{"formula": "ordered Hf₀.₄Zr₀.₆C(100) slab", "sg": "C2/m", "case": "4.7 Å thick layer", "xc": "DFT-HSE06", "work function Φ [eV]": 3.6}